r²SCAN with independent particles and G0W0's gap, at 589 nm predicts that Mg6NbO8 [Pmma] (gap: G0W0, wavelength: 589, thickness: 500) has a n at 589 nm (for ħω < direct Eg) of 1.89 and a birefringence at 589 nm (if below the direct band gap) of 0.272.